a-SiO2 terminated by OH at an areal density of 4.1 nm⁻², band of the Si-O stretch of OH bonded to Hf and Si (one mode per cell) at the reacting site before the step (O)2HfCl2* + H2O → (O)2HfCl(OH)* + HCl (earlier: HfCl4 binds at O-H and loses Cl as HCl, then the grafted group loses Cl as HCl to another O-H), simulation cell of 1.5 nm²
functional: PBEsol
remark: one small patch, and a learned potential made the glass
mean bond distance of the stretching bonds: 1.689 Å

β-Si3N4(0001) surface terminated with 6.0 NH2 and 6.0 NH per nm², band of the symmetric C-H stretch of CH2 bonded to C and N (mixed with the symmetric C-H stretch of CH3 bonded to N; one mode per cell) at the reacting site before the step N-Hf(NH2)(NEtMe)2* + NH3 → N-Hf(NH2)2(NEtMe)* + HNEtMe (earlier: Hf(NEtMe)4 binds at N-H and loses NEtMe as HNEtMe, then NH3 replaces the grafted group's NEtMe with NH2, releasing HNEtMe), simulation cell of 1.5 nm²
functional: r2SCAN+rVV10
mean bond distance of the stretching bonds: 1.106 Å
axial component of the bond's Cartesian interatomic force constant: 25.8 eV/Å²
band composition (share of the assigned motion): 66 %

a-InGaZnO4 terminated by OH at an areal density of 6.9 nm⁻², band of the Hf-O stretch of O bonded to Hf and two Zn (mixed with the Zn-O stretch of O bonded to Hf and two Zn; skeletal bend at Zn bonded to four O; one mode per cell) at the reacting site after the step O-HfCl3* + H2O → O-HfCl2(OH)* + HCl (earlier: HfCl4 binds at O-H and loses Cl as HCl), simulation cell of 1.2 nm²
functional: rev-vdW-DF2
remark: one small patch, and a learned potential made the glass; other bonds also changed, which the equation doesn't show; the product may have lower forms
mean bond distance of the stretching bonds: 1.969 Å

Si(100)-(2×1), with one NH2 and one H on each dimer, and every NH2 on the same side of the row, band of the Si-N stretch of NH2 bonded to Si (4 modes per cell) at the reacting site before the step N-H* + HfCl4 → N-HfCl3* + HCl, 1.2 nm² cell
functional: PBEsol
mean bond distance of the stretching bonds: 1.751 Å